Simulation summary

formula	space group	system	method	remark	result
dehydrated amorphous SiO2 surface exposing strained silicon atoms and bearing 1.4 free OH groups per square nanometer	-	Cl atom (in C3H7Cl2Si; bonded to Si; accepting an H bond from O; one of 2 alike) of reacted Si(nPr)Cl3 (split into C3H7Cl2Si (on O) and Cl (on Si)), θ = 0.69 nm⁻²	HSE06 ΔSCF on r2SCAN+rVV10 geometries	its lab check passed, but had no case like this; one small patch, and a learned potential made the glass; the surface is metastable, as it has a lower form; other products may be lower	binding energy Eb of the chlorine 2p3/2 level with respect to the vacuum level of the surface without adsorbates (calibrated to one measured line) 205.73 eV
TiN(111), with a full layer of O in the places of the next N, and H on one O in three versus amorphous SiO2 with 4.1 OH per nm²	-	initial uptake of tetrakis(dimethylamido)molybdenum with no inhibitor, precursor at 10 Pa	transition-state theory on optB88-vdW//r2SCAN+rVV10 (no better than guessing on published processes)	r2SCAN+rVV10 missed its lab check on sticking probabilities; first steps on ideal surfaces, not a film's selectivity; one patch of a glass that a learned potential made; the slab has a lower form; this approach missed its lab check on selectivity; uptake on SiO2 may be too high; uptake on oxidised TiN is rough	log₁₀ of the uptake selectivity ratio, oxidized TiN over SiO2, at 150 °C 0.0; log₁₀ of the uptake selectivity ratio, oxidized TiN over SiO2, at 250 °C 0.0; log₁₀ of the uptake selectivity ratio, oxidized TiN over SiO2, at 350 °C 0.0
Ti2N	P42/mnm	Li migration by the interstitial mechanism	RPBE on r2SCAN geometries	not checked against measurements; too small to resolve in some methods	energy barrier for migration parallel to [001] 0.02 eV; migration energy for three-dimensional diffusion 1.15 eV
β-Si3N4	-	Ga incorporated on the Si sublattice, q = -1, n_def = 1 × 10²⁰ cm⁻³, no scattering by free carriers	PBEsol (partly with r2SCAN force constants) + T-matrix and Boltzmann transport	the same calculation in r2SCAN missed its lab check on dopants that give free carriers; the defect's scattering is probably a little low; this method makes the pure crystal's conductivity far too high	average defect scattering rate of 2 THz phonons from the force-constant difference alone 0.26 ns⁻¹; average defect scattering rate of 3 THz phonons from the force-constant difference alone 2.8 ns⁻¹; average defect scattering rate of 4 THz phonons from the force-constant difference alone 4.3 ns⁻¹; average defect scattering rate of 6 THz phonons from the force-constant difference alone 36 ns⁻¹; average defect scattering rate of 8 THz phonons from the force-constant difference alone 81 ns⁻¹; average defect scattering rate of 12 THz phonons from the force-constant difference alone 67 ns⁻¹